Q: What does DFT-r2SCAN give for tetragonal NbPtAu (space group P4/nmm)?
A: The net magnetic moment μ is 0.00 μB/atom.

Task: estimate the DFT-r2SCAN result for Mg2Al2O5 (space group P-3m1).
Answer: net magnetic moment μ 0.00 μB/atom